{"formula": "near-interface V_Si at SiO2/relaxed Si0.75Ge0.25(001)", "case": "in the Si0.75Ge0.25, 7.9 Å away from interface 1, site bonded to 1 germanium and 3 silicon atoms", "xc": "HISS", "remark": "one site in one model; the defect moves or rebonds away from this site; the same calculation in HSE06 missed its lab check", "Et − Ev (0/-1), Si0.75Ge0.25 [eV]": 0.58, "Et − Ev (-1/-2), Si0.75Ge0.25 [eV]": 1.05}